DFT results

* Fe2CoPtNi4 [Pmmm]: PET-OMat-S (machine-learned potential) compression modulus 180 GPa
* Al3RhN [Pm-3m]: PBE compression modulus 163 GPa
* CsHgF3 [Pm-3m], at the lattice parameters of CsPbF3: PET-MAD-S 1.6 (machine-learned potential) compression modulus 22 GPa
* zinc-blende AlP [F-43m]: PBE compression modulus 83 GPa [experiment: bulk modulus = 95 GPa]
* antiperovskite Ca3PbO: CHGNet 0.3.0 (machine-learned potential) compression modulus 63 GPa
* WCrO6 [P4/mbm]: PET-OMAD-S (machine-learned potential) compression modulus 168 GPa
* B2 RuTi [Pm-3m]: PET-OMat-S (machine-learned potential) compression modulus 206 GPa
* ordered Ge0.5Si0.5O2 [Cmmm], at the lattice parameters of ZrSiO4: MACE-MPA-0 (machine-learned potential) compression modulus 71 GPa
* ordered Si0.5Ge0.5 [P63/mmc]: SevenNet-l3i5 (machine-learned potential) compression modulus 88 GPa
* ZnTe [F-43m]: rev-vdW-DF2 compression modulus 46 GPa [experiment: bulk modulus = 51 GPa (cubic ZnS type, mean cation polyhedral modulus, equals crystal's by symmetry)]
* In2GaS3 [P-3m1]: PET-OMAD-S (machine-learned potential) compression modulus 53 GPa
* ordered Mg0.5Zn0.5O [P-4m2]: PBEsol compression modulus 133 GPa
* ordered FeTe0.5Se0.5 [R-3m]: PET-OMat-S (machine-learned potential) compression modulus 132 GPa
* Mg2Pb (magnesium plumbide) [P-3m1]: EAM (force field) (remark: doubtful: it relaxed to a cell whose proportions differ from the given one's by over 8%) compression modulus 38 GPa [experiment: Mg2Pb (Fm-3m): bulk modulus = 38.6 GPa]
* Ag2VNbO6 [R3]: PET-OMat-S (machine-learned potential) compression modulus 101 GPa
* Al8C3Si3 [Cm]: MACE-MPA-0 (machine-learned potential) compression modulus 101 GPa